Calculated properties

At the PBE0-D3(BJ)//ωB97X-D3(BJ) level, Ta(N(CH3)2)5(g) + HI(g) → Ta(N(CH3)2)4I(g) + HN(CH3)2(g) (remark: the same calculation in ωB97M-V missed its lab check on transition metals' reaction enthalpies) shows a ΔH_rxn at 298 K of -103.3 kJ/mol.